DFT results

r2SCAN+U, with Eu²⁺ and U = 5 eV run on EuSO4 (I41/a, No. 88) finished: Eg (r2SCAN+U, 4f electrons included) = 4.36 eV